compound	space group	system	method	remark	E_surf [J m-2]	experiment
wurtzite HgS	-	(11-20) face, 10.4 Å film	PET-MAD-S 1.6 (machine-learned potential)	doubtful: the cells may differ in a second way, such as a distortion that only some of them made, so their differences needn't come from the stated change	0.16	-
CeTe	Pm-3m	(110) surface, 10.6 Å film	MACE-MPA-0 (machine-learned potential)	-	0.57	-
AgAs2	Pnnm	(001) face, 11.3 Å film	PET-OMAD-S (machine-learned potential)	-	0.65	-
CGeSi2	Cm	(010) face, 3.4 Å film	GGA-PBE	-	0.70	-
fluorite-type Al2Pt	-	(111) face, 17.0 Å film	PW91	doubtful: it includes the strain energy of another functional's geometry	1.16	-
Ta2Si	I4/mcm	(101) surface, 5.8 Å film	GGA-PBEsol	-	2.85	-
In	I4/mmm	(001) face, 4.6 Å film	optB88-vdW	-	0.55	In (I4/mmm): mean surface energy = 0.63 J/m² (generally measured just below the melting point)
corundum-type In2O3	R-3c	(0001) surface, 4.9 Å film	TPSS	doubtful: it includes the strain energy of another functional's geometry	1.23	-
MoSi2-type CuHf2	I4/mmm	(001) face, 22.3 Å film	GGA-PBEsol	doubtful: it includes the strain energy of another functional's geometry	2.76	-
CdHgTe2	P3m1	(11-20) surface, 4.6 Å film	GGA-PBE	doubtful: it includes the strain energy of another functional's geometry	0.17	-
MoP	P-6m2	(11-20) face, 9.7 Å film	MACE-MPA-0 (machine-learned potential)	-	2.25	-
CGePbSi	P3m1	(11-20) face, 7.6 Å film	optB88-vdW	doubtful: it includes the strain energy of another functional's geometry	0.85	-
InNi2Sn	Fm-3m	(110) face, 9.0 Å film	PET-OMAD-S (machine-learned potential)	-	0.68	-
AgAu	Pmmn	(010) face, 10.1 Å film	EAM (force field)	-	1.03	-
scheelite-type LuVO4	I41/a	(001) surface, 11.0 Å film	PET-MAD-S 1.6 (machine-learned potential)	-	0.81	-
Al5As2Sb3	I-4m2	(100) face, 6.3 Å film	LAK	doubtful: it includes the strain energy of another functional's geometry	0.75	-